{"formula": "TaMoN2", "case": "(10-10) thin film, about 8 Å thick, with As for the outermost N", "xc": "DFT (PBE)", "mean nearest-neighbour distance [Å]": 2.231, "vertical height h between the lowest and highest atoms [Å]": 8.415, "nearest-neighbour distance from a substitution site to the rest of the slab [Å]": 2.706}
{"formula": "AuCd-type MoPt", "case": "(001)-oriented surface, 4.9 Å film", "xc": "DFT-LDA", "mean nearest-neighbour distance [Å]": 2.678, "film thickness (nucleus to nucleus) [Å]": 2.967, "shortest interatomic contact [Å]": 2.678}